Calculated properties

Q: What does PBEsol give for FeLa2MgS6 (R-3, #148)?
A: The polycrystalline shear wave velocity is 2.162 km s⁻¹ and the θD from elastic constants is 269.1 K.

Q: What does PBEsol+D3(BJ) give for MgCdSeTe (R3m)?
A: The atomic volume is 29 Å³ per atom.

Task: estimate the PET-OMat-S (machine-learned potential) result for Hf2ZnN (R-3m).
Answer: Hill-averaged shear modulus GH 80.65 GPa, E_VRH 201.7 GPa, C11 274.6 GPa, C12 77.51 GPa, C13 78.11 GPa and C33 205.1 GPa

Task: estimate the HSE06 result for SrMn2Sb2 (P-3m1) (+2% biaxial strain in the (0001) plane) (remark: not the ground state; doubtful: it relaxed to a cell whose proportions differ from the given one's by over 8%).
Answer: lowest ω_opt(Γ) (< 0 if imaginary) 62.30 cm^-1

Q: What does PBEsol give for Al4In3P4As3 (R3m, #160) (under 4 GPa pressure)?
A: The calculated Eg^dir is 1.125 eV.

Q: What does HSE06 give for HfCs2F6 (P-3m1, #164)?
A: The calculated electronic band gap is 9.4 eV.

Q: What does PET-OMat-S (machine-learned potential) give for W3Nb2Ta (P4/mmm, #123) (remark: without LO-TO splitting)?
A: The top zone-centre optical mode is 234 cm^-1.

Task: estimate the revTPSS result for Ru3Ir (P6_3/mmc, #194) (remark: doubtful: it includes the strain energy of another functional's geometry).
Answer: ΔE_mix vs. P63/mmc Ru and P63/mmc Ir -77.07 meV atom⁻¹

Task: estimate the rev-vdW-DF2 result for NbTiC (R-3m, #166).
Answer: atomic volume 14 Å³ per atom

Task: estimate the WC result for AlPtFeMn (F-43m, #216).
Answer: ΔEf -0.4 eV atom⁻¹

Task: estimate the PBEsol result for CuNiO2 (C2/m).
Answer: electronic density of states near the Fermi level (within about 0.2 eV) 0.312 states/eV per atom, ⟨vF⟩ 2.468 10⁵ m/s, electron spin polarization in an energy window around EF 82.99 % and maximum local spin moment 1.097 Bohr magnetons

Task: estimate the r2SCAN result for SnHgAg2S4 (I-42m, #121) (-1% uniaxial strain parallel to [001]).
Answer: total energy per atom referenced to zero strain 0.202 meV atom⁻¹ and σ_uniaxial (tensile > 0) -0.265 GPa

Q: What does r2SCAN give for CaSiN2 (I-42d, #122)?
A: The directional harmonic mean hole mass ⟨1/mh*⟩⁻¹ is 1.318 m_0.

Q: What does PBEsol give for Al2Na2SeS3 (P1, #1)?
A: The atomic volume is 22 Å³ per atom.

Task: estimate the optB86b-vdW result for PtRb2Se2 (Immm, #71) (keeping the Rb2PtS2 lattice).
Answer: calculated Eg^dir 1.684 eV

Task: estimate the r2SCAN result for Mg2Zn3STe4 (R3m) (+1.5% biaxial strain in the (11-20) plane, other dimensions held).
Answer: total energy per atom referenced to zero strain 4.378 meV atom⁻¹ and average of the two in-plane principal stresses (tension taken as positive) 1.599 GPa